Computed values

## ordered SnS0.5Se1.5 (space group P-1), atomically thin sheet, 2 ML
SCAN+rVV10 results
E_vac − E_VBM: 6.41 eV

## LiLuTe2 (space group R-3m), (11-20) surface plane, 14.7 Å thick layer
r2SCAN+SOC results
remark: doubtful: it includes the strain energy of another functional's geometry
surface energy per unit area: 0.64 J/m^2

## BaCu3O4 (space group Cmmm), magnesium atom occupying a copper lattice site (site 1 of 2), substituted fraction x = 1/12
DFT-PBEsol results
average DOS within approximately ±0.4 eV of the Fermi level: 0.291 states/eV per atom
electron spin polarization in an energy window around EF: 5.85 %
net magnetic moment of the simulation cell (spin only): 3.477 μB
largest on-site spin moment: 0.399 μB

## Ti3Rh (space group Cmcm), (001) surface plane, 13.1 Å thick layer
hybrid DFT (HSE06) results
vacuum work function: 4.28 eV

## MnAl12 (space group Im-3), Re substituting for Mn, 1 in 4
optB88-vdW results
remark: doubtful: it includes the strain energy of another functional's geometry
substitution energy E_sub: -0.50 eV

## Hf2PdAg3 (space group P4mm), Au substituting for Pd, 1 in 4
GAM results
remark: doubtful: it includes the strain energy of another functional's geometry
substitution energy E_sub: 0.62 eV

## AuInTe2 (space group Pccm), atomically thin sheet, 1 layer thick
PBEsol+D4 results
computed band gap: 1.58 eV

## BeCd2Zn5Te8 (space group R3m), neutral tellurium vacancy defect (site 3 of 8), 48-atom simulation cell, with respect to the elemental phases
r2SCAN+D3(BJ) results
formation energy E_f: 3.15 eV

## ordered Sn0.75Ge0.25O2 (space group Pmmm)
DFT (r2SCAN) results
a: 3.133 Å
cell parameter along the b axis: 6.595 Å
unit cell dimension c: 6.663 Å

## La2Cu3Si (space group P63/mmc)
DFT-PBEsol results
mean atomic volume: 17.7 Å³ per atom

## Hf4InGaN2 (space group P-6m2), (11-20) surface plane, 8.0 Å thick layer
optB88-vdW results
remark: doubtful
average DOS within approximately ±0.2 eV of the Fermi level: 0.536 states/eV per atom

## CsBaIrH6 (space group F-43m), (110) surface plane, 8.8 Å thick layer
WC results
E_vac − E_VBM: 4.06 eV